Simulation summary

Task: estimate the result of a mean-field microkinetic model on RPBE//rev-vdW-DF2 (worse than guessing on published processes) for thermal-mode ALD Pt on Pt(111) (precursor: Pt(CH3)2(CO)2, co-reactant: CH3CH(CH3)OH) (doses: 10 Pa for 2 s then 100 Pa for 10 s, with 5 s purges) (remark: this model missed its lab check; the model has no sink for the precursor's carbon, so any that stays limits growth; self-limited growth, with solid C favoured).
Answer: net Pt deposition per ALD cycle at 100 °C 0.19 atoms/nm² and net Pt deposition per ALD cycle at 200 °C 4.8 atoms/nm²